Calculated properties

LDA gives ordered KCaI<sub>0.5</sub>Br<sub>2.5</sub> (P1) (remark: doubtful: it includes the strain energy of another functional's geometry) an energy of mixing from KCaBr3 and KCaI3 in the R-3 structure of 2.981 meV/atom.